We ran SevenNet-0 (machine-learned potential) on trigonal Sc$_3$Pd$_2$Ni in P$\bar{3}$m1 and found that its elastic stiffness constant C$_{44}$ is 12.48 GPa, its ν$_H$ is 0.441, its isotropic aggregate V$_P$ is 4.562 km/s, its S-wave velocity of the polycrystalline material is 1.484 km/s and its Debye temperature from elastic constants is 193.9 K. When the (100) surface of orthorhombic AgCu$_2$Al in Pmmn (12.9 Å thick layer) is calculated with GAM (remark: doubtful: it includes the strain energy of another functional's geometry), the surface formation energy is 1.26 J/m2. When the (11$\bar{2}$0) surface of hexagonal BaPdP in P$\bar{6}$m2 (8.3 Å thick layer) is calculated with HSE06 (remark: doubtful: it includes the strain energy of another functional's geometry), the surface formation energy is 0.82 J/m2. We ran r2SCAN+D3(BJ) on monoclinic Cu$_4$Sb$_4$Se$_3$STe$_4$ in Pm and found that its electron effective mass m* is 0.12 m_e. We ran MACE-MPA-0 (machine-learned potential) on the (100) surface of tetragonal LaPd$_2$Sb$_2$ in P4/nmm (4.6 Å thick layer) and found that its surface formation energy is 0.64 J/m2. When Bi substituting for Sb in InGaAsSb in P2221 (1 in 8) is calculated with SevenNet-0 (machine-learned potential), the substitutional energy is 0.40 eV. We ran r2SCAN on a neutral vacancy on the H sublattice (site 1 of 4) in orthorhombic KH$_8$N$_3$ in C222$_1$ (48-atom supercell) and found that its total spin magnetic moment of the cell is 1 μ_B. When a neutral vacancy on the Zn sublattice in cubic Mg$_2$ScZn in F$\bar{4}$3m (32-atom supercell) is calculated with HSE12s, the average DOS within approximately ±0.4 eV of the Fermi level is 0.398 states/eV per atom. When As substituting for Te in Ra2TeF2 in I4/mmm (1 in 5) is calculated with LDA (remark: doubtful: the cell's symmetry or starting geometry may have kept it from a lower structure), the substitutional energy is 2.58 eV. When the (101) surface of tetragonal Pt$_2$Ni$_3$Al$_5$ in P4/mmm (11.6 Å thick layer) is calculated with PET-OMAD-S (machine-learned potential), the surface formation energy is 2.08 J/m2. We ran PBEsol on the (100) surface of ZrTiAs in I4/mmm (7.5 Å film) and found that its average DOS within approximately ±0.2 eV of the Fermi level is 1.065 states/eV per atom. We ran HSE06 on rhombohedral CsLaTe$_2$ in R3m and found that its electron effective mass m* is 0.57 m_e.